Calculated properties

r2SCAN+rVV10 run on polar orthorhombic Hf₀.₅Zr₀.₅O₂ (space group 29) with cation-site Ca at 3.12% and compensating O vacancies on 1.56% of the O sublattice, (001) thin film under -1% biaxial strain, one quasirandom Zr₁₆Hf₁₅CaO₆₃ supercell finished: mean Ca charge state from Bader partitioning, positive for electron loss = 1.57 e, mean Hf charge state from Bader partitioning, positive for electron loss = 2.73 e, mean Zr charge state from Bader partitioning, positive for electron loss = 2.69 e, mean O charge state from Bader partitioning, positive for electron loss = -1.36 e
r2SCAN+rVV10 run on Ca:ZrO₂ in the antipolar Pbca phase, 3.12 cation% Ca, with compensating V_O on 1.56% of O sites, +1% biaxial strain relative to the polar phase's (001) plane, lowest-energy orientation for this phase, one Zr₃₁CaO₆₃ SQS cell finished: mean Ca charge state from Bader partitioning, positive for electron loss = 1.58 e, mean Zr charge state from Bader partitioning, positive for electron loss = 2.69 e, mean O charge state from Bader partitioning, positive for electron loss = -1.35 e
r2SCAN+rVV10 run on tetragonal (P42/nmc) HfO2 with Ca on 3.12% of the cation sites and compensating vacancies on 1.56% of the O sites, clamped to the polar phase's (111) plane at +1% biaxial strain, in its own lowest orientation, one quasi-random Hf31CaO63 cell (remark: the tetragonal cell is distorted, and is tetragonal only on average) finished: mean Ca charge state from Bader partitioning, positive for electron loss = 1.58 e, mean Hf charge state from Bader partitioning, positive for electron loss = 2.73 e, mean O charge state from Bader partitioning, positive for electron loss = -1.37 e